Computed values

Compound, Symmetry, Theory, Result
orthorhombic (CNCl)3(CO2), Pmm2, DFT (r2SCAN), mean atomic volume 20.2 Å^3/atom
InGaIr2S6, Fdd2, DFT (r2SCAN), calculated density 6.57 g/cm3; ΔE vs. competing phases 56 meV/atom; cohesive energy 4.32 eV/atom
Li2W2P3Cl, P63/mmc, DFT (r2SCAN), modulus of rigidity 53.1 GPa; elastic modulus 134 GPa
tetragonal CaEu2Cl2F4, I4/mmm, DFT (r2SCAN), calculated density 5.22 g/cm3; ΔE vs. competing phases 9 meV/atom; cohesive energy 5.14 eV/atom
monoclinic Li3Cu4NiO8, C2/m, DFT (r2SCAN), calculated density 5.31 g/cm3; ΔE vs. competing phases 54 meV/atom; cohesive energy 4.16 eV/atom; electronic density of states at the Fermi level N(EF) 0.13 per eV per atom
Pb2Cu(BO3)2, C2/m, r²SCAN+rVV10, mean atomic volume 12.3 Å^3/atom
triclinic P2OSI6, P1, hybrid DFT (HSE06), calculated E_gap 2.06 eV
tetragonal BaY3H5, P4/nmm, DFT (r2SCAN), calculated density 4.24 g/cm3; ΔE vs. competing phases 46 meV/atom; cohesive energy 3.52 eV/atom; electronic density of states at the Fermi level N(EF) 0.38 per eV per atom
BaCdGe, P-6m2, DFT (r2SCAN), magnetization M 0.00 μB per atom
rhombohedral CaCu2Ga, R-3m, DFT (r2SCAN), mean atomic volume 18.9 Å^3/atom
rhombohedral Nb2CCl2, R-3m, r²SCAN+D3, calculated density 5.35 g/cm3; ΔE vs. competing phases -13 meV/atom; electronic density of states at the Fermi level N(EF) 0.34 per eV per atom
Na3Fe6O10, P1, r²SCAN+U, mean atomic volume 10.8 Å^3/atom
monoclinic Tl2Cu2SiSe4, C2, r²SCAN+rVV10, formation enthalpy -0.40 eV/atom
cubic Y3CdN, Pm-3m, DFT (r2SCAN), mean atomic volume 22.4 Å^3/atom
trigonal Sc2Al4O9, P-3c1, DFT (r2SCAN), formation enthalpy -3.42 eV/atom
B2PN, I-42d, DFT (r2SCAN), magnetization M 0.00 μB per atom